First-principles data

W3NbSe2Te6 (Pm, No. 6) by SCAN (remark: doubtful: it includes the strain energy of another functional's geometry) -> E_form -0.26 eV per atom
In2B3N5 (C2, No. 5) by PBEsol -> volume 9.3 Å3/atom
TiNb4VN6 (Pmm2, No. 25), pressurized to 8 GPa by r2SCAN -> volume 10.0 Å3/atom
SrCu2As2 (P-3m1, No. 164) by r2SCAN -> volume 20.6 Å3/atom